- Zn4Cu2Pt12Ir9 (No. 162): LDA E_form -0.16 eV per atom
- Ta2SrO6 (No. 60): r2SCAN E_form -3.25 eV per atom
- Li4Ru6Ga2Al5 (I4/mmm): r2SCAN E_form -0.50 eV per atom
- Hf3ScKCN4 (No. 160): r2SCAN E_form -1.57 eV per atom
- ZnRhLa2 (No. 11): r2SCAN E_form -0.57 eV per atom
- LiZr2N3 (Immm): r2SCAN E_form -1.71 eV per atom
- Mg4Bi2O9 (No. 165): PBEsol E_form -1.91 eV per atom
- Sc5As4Se (No. 71): r2SCAN E_form -1.68 eV per atom
- Zr2O9As2 (No. 64): r2SCAN0 E_form -2.51 eV per atom
- Ta3Ru8Sn5 (P4/mmm): r2SCAN E_form -0.26 eV per atom
- Sn3TiO8 (No. 3): r2SCAN+rVV10 E_form -2.29 eV per atom
- SnSbTe2I (No. 150): r2SCAN+rVV10 E_form -0.26 eV per atom
- ordered TlIn0.75Al0.25S2 (No. 9): r2SCAN+rVV10 E_form -0.77 eV per atom
- La12CoNi9Ir2Al12 (Pm): r2SCAN+rVV10 E_form -0.54 eV per atom
- Ti24HgCu3Se48I (No. 6): r2SCAN+rVV10 E_form -1.20 eV per atom
- InNi2Si2 (No. 139): r2SCAN E_form -0.13 eV per atom
- Ba2ZrSe2S2 (I4/mmm): vdW-DF3-opt2 E_form -1.99 eV per atom
- SnAu4Cu2Pd3 (No. 47): r2SCAN+rVV10 E_form -0.23 eV per atom
- Ta2HfCdO8 (No. 15): HSE06 E_form -2.85 eV per atom
- K8HC13O(OH)7 (No. 2): r2SCAN+rVV10 E_form -0.91 eV per atom
- Cu5Te4 (R-3m): r2SCAN+rVV10 E_form -0.02 eV per atom
- Ti3BaO7 (No. 15): r2SCAN E_form -3.36 eV per atom
- IrCo3Ge3Sb6Se3 (No. 146): r2SCAN+rVV10 E_form -0.22 eV per atom
- Ag11V4O16 (P1): r2SCAN+U E_form -1.22 eV per atom
- In4GeS4 (Pa-3): HSE06 E_form -0.58 eV per atom
- MoV6Se11S3 (No. 146): r2SCAN+rVV10 E_form -0.86 eV per atom
- Al39Ti19Zr2 (No. 25): r2SCAN E_form -0.47 eV per atom
- BaCuO2 (P42/mmc): r2SCANh E_form -1.85 eV per atom
- CrAlSb2 (Imm2): HSE06+D3 E_form -0.10 eV per atom
- TlAg2P2 (No. 63): r2SCAN E_form 0.03 eV per atom
- ReV3Hf2 (No. 194): r2SCAN E_form -0.26 eV per atom
- ordered Rb0.5Na0.5CaReO5 (No. 129): r2SCAN E_form -2.33 eV per atom